Simulation summary

Formula	System	Method	Remark	Reaction barrier measured from the adsorbed reactant [eV]	Reverse activation energy relative to the separately adsorbed products [eV]
AlH(CH3)2* → AlH(CH3)* + CH3* on CH3-precovered (6.6 nm⁻²) Al/Co-terminated CoAl(110)	0.91 nm² of surface per periodic cell	optB88-vdW//rev-vdW-DF2	the same calculation in rev-vdW-DF2 missed its lab check on clean surfaces' barriers; the layer rearranges into a higher form than its reference, and a lower one may exist; the saddle has no imaginary mode on a rigid slab	1.22	0.95